Simulation summary

According to r²SCAN+rVV10, RaPuS3 (space group Pnma) has a mean Bader charge on radium atoms of 1.57 e, a mean Bader charge on plutonium atoms of 1.95 e and a mean Bader charge on sulfur atoms of -1.17 e.

According to r²SCAN+U, RbBaUO4 (space group I4mm) has a mean Bader charge on rubidium atoms of 0.83 e, a mean Bader charge on barium atoms of 1.59 e, a mean Bader charge on uranium atoms of 2.76 e and a mean Bader charge on oxygen atoms of -1.29 e.

According to DFT (r2SCAN), LiInZrSe3 (space group Cmcm) has a mean Bader charge on lithium atoms of 0.87 e, a mean Bader charge on indium atoms of 0.67 e, a mean Bader charge on zirconium atoms of 2.04 e and a mean Bader charge on selenium atoms of -1.20 e.

At the DFT (r2SCAN) level, Na2TiSiS5 (space group Cmc2_1) shows a mean Bader charge on sodium atoms of 0.87 e, a mean Bader charge on titanium atoms of 1.83 e, a mean Bader charge on silicon atoms of 2.65 e and a mean Bader charge on sulfur atoms of -1.25 e.

At the r²SCAN+rVV10 level, La3SbS6 (space group Cmc2_1) shows a mean Bader charge on lanthanum atoms of 1.94 e, a mean Bader charge on antimony atoms of 1.24 e and a mean Bader charge on sulfur atoms of -1.18 e.

According to r²SCAN+rVV10, Sr9As4S15 (space group R3m) has a mean Bader charge on strontium atoms of 1.54 e, a mean Bader charge on arsenic atoms of 0.81 e and a mean Bader charge on sulfur atoms of -1.14 e.

At the r²SCAN+rVV10 level, TaBS (space group P-3m1) shows a mean Bader charge on tantalum atoms of 1.73 e, a mean Bader charge on boron atoms of -0.86 e and a mean Bader charge on sulfur atoms of -0.87 e.

At the r²SCAN+rVV10 level, La5PSe4 (space group I4/mmm) shows a mean Bader charge on lanthanum atoms of 1.58 e, a mean Bader charge on phosphorus atoms of -1.85 e and a mean Bader charge on selenium atoms of -1.51 e.

According to DFT (r2SCAN), La6InBi (space group P4/mmm) has a mean Bader charge on lanthanum atoms of 0.58 e, a mean Bader charge on indium atoms of -1.78 e and a mean Bader charge on bismuth atoms of -1.68 e.

According to DFT (r2SCAN), Mg(NO3)2 (magnesium dinitrate) (space group Pca2_1) has a mean Bader charge on magnesium atoms of 1.79 e, a mean Bader charge on nitrogen atoms of 0.94 e and a mean Bader charge on oxygen atoms of -0.61 e.

At the DFT (r2SCAN) level, Ir5CuZn6 (space group Cmmm) shows a mean Bader charge on iridium atoms of -0.70 e, a mean Bader charge on copper atoms of 0.12 e and a mean Bader charge on zinc atoms of 0.56 e.

According to DFT (r2SCAN), RbLu(SeO3)2 (space group P6_3mc) has a mean Bader charge on rubidium atoms of 0.89 e, a mean Bader charge on lutetium atoms of 2.28 e, a mean Bader charge on selenium atoms of 2.09 e and a mean Bader charge on oxygen atoms of -1.22 e.

According to r²SCAN+rVV10, Sn4Sb3Se (space group Cmmm) has a mean Bader charge on tin atoms of 0.51 e, a mean Bader charge on antimony atoms of -0.40 e and a mean Bader charge on selenium atoms of -0.82 e.

At the r²SCAN+rVV10 level, Cs2MoSe4 (space group Pnma) shows a mean Bader charge on cesium atoms of 0.81 e, a mean Bader charge on molybdenum atoms of 1.32 e and a mean Bader charge on selenium atoms of -0.73 e.

At the DFT (r2SCAN) level, Mn2Pt6B (space group Fm-3m) shows a mean Bader charge on manganese atoms of 1.14 e, a mean Bader charge on platinum atoms of -0.47 e and a mean Bader charge on boron atoms of 0.53 e.

At the r²SCAN+U level, TmCrTeO6 (space group P-31c) shows a mean Bader charge on thulium atoms of 2.32 e, a mean Bader charge on chromium atoms of 1.89 e, a mean Bader charge on tellurium atoms of 3.44 e and a mean Bader charge on oxygen atoms of -1.28 e.